DFT results

BaCuAs (barium copper arsenide) (I41md) by MACE-MPA-0 (machine-learned potential) (remark: without LO-TO splitting) => highest zone-center phonon frequency 163 cm⁻¹